Within Stillinger-Weber (force field), rhombohedral HgS in R3m, no. 160 is found to have a K0 of 69 GPa. Measurements on HgS (cinnabar, P3121) find a bulk modulus of 19.4 GPa (diamond-anvil powder XRD).
Sc2Ni3MnGe4 in P-4m2 was studied in MACE-MPA-0 (machine-learned potential), where its K0 equals 116 GPa.